DFT results

Within r2SCAN, a (102)-oriented As3 Cu2 Sc1 Zr1 surface in P2₁/m is found to have a surface energy of 0.7 J m-2.